DFT results

| Formula | Symmetry | System | Method | Remark | Isotropic ²⁹Si hyperfine coupling a [MHz] | Axial ²⁹Si hyperfine coupling b (A∥ = a + 2b) [MHz] |
|---|---|---|---|---|---|---|
| diamond cubic elemental silicon | - | pair made of a substitutional zinc atom and a substitutional nitrogen atom, charge 0, spin 1/2, about Cs symmetry, nucleus: Si with 3 Si at 2.32 to 2.36 Å and 1 Zn at 2.48 Å, with the most spin, mean of 2 alike | HSE06 | the isotropic part lacks core polarization | -82.0 | -24.1 |
| sinoite (disilicon dinitride oxide) | - | substitutional phosphorus on the silicon site, charge -2, spin 1/2, about C1 symmetry, nucleus: Si with 1 O at 1.62 Å and 3 N at 1.72 to 1.74 Å, 2.74 Å from the atom with the most spin | r²SCAN on HSE06 geometries | this charge is never the stable one; the isotropic part lacks core polarization | -10.9 | -0.85 |
| β-trisilicon tetranitride | - | pair made of hydrogen in an interstitial position and substitutional titanium on the silicon site, charge 0, spin 1/2, about Cs symmetry, nucleus: Si with 4 N at 1.67 to 1.75 Å, 3.02 Å from the atom with the most spin, mean of 2 alike | r²SCAN on HSE06 geometries | the isotropic part lacks core polarization | -20.3 | -1.45 |
| 4H-SiC | P63mc | C on Si's site next to interstitial H, 4H polytype, charge 0, spin 1/2, on the hexagonal site of Si, about Cs symmetry, nucleus: Si with 4 C at 1.88 to 2.00 Å, 3.19 Å from the atom with the most spin | r²SCAN on HSE06 geometries | the isotropic part lacks core polarization | -88.5 | -6.35 |
| α-quartz SiO2 | P3221 | interstitial H next to interstitial O, charge 0, spin 1/2, about C1 symmetry, nucleus: Si with 4 O at 1.59 to 1.63 Å, 3.14 Å from the atom with the most spin | DD-PBE0 on HSE06 geometries | the isotropic part lacks core polarization | 1.94 | 0.32 |
| zinc-blende SiGe | F-43m | C on Si's site next to a vacancy of Si, an ordered alloy, charge +1, spin 1/2, about Cs symmetry, nucleus: Si with 4 Ge at 2.40 to 2.42 Å, 6.33 Å from the atom with the most spin | PBEsol on HSE06 geometries | sensitive to the k-mesh; the isotropic part lacks core polarization | -5.04 | -3.78 |
| tetragonal hafnium orthosilicate | No. 141 | vacancy on the silicon sublattice, charge 0, spin 1, about C1 symmetry, nucleus: Si with 4 O at 1.62 to 1.64 Å, 3.08 Å from the atom with the most spin | r²SCAN on HSE06 geometries | a lower, rearranged state exists; the state is in doubt; the isotropic part lacks core polarization | 0.56 | -0.40 |